Simulation summary

[r2SCAN + transition-state theory] H interstitial in amorphous In-W-O (In:W = 14:1), simulation cell of 156 atoms, sample ID 3 (remark: a learned potential made the glass; not checked against measurements): ratio of the proton's diffusivity to the deuteron's (at 100 °C) = 2.6, ratio of the proton's diffusivity to the deuteron's (at 200 °C) = 2.0, ratio of the proton's diffusivity to the deuteron's (at 300 °C) = 1.7, ratio of the proton's diffusivity to the deuteron's (at 400 °C) = 1.6